Calculated properties

r2SCAN+rVV10 gives NiN4H6O4 (C2/m, No. 12) (under an applied pressure of 6 GPa) a lattice constant a of 6.001 Å, a lattice constant b of 8.166 Å, a lattice constant c of 4.454 Å, a density of 2.813 g/cm³, a mean distance to the nearest neighbour of 1.168 Å and a shortest distance from Ni to its first shell of neighbours of 1.872 Å.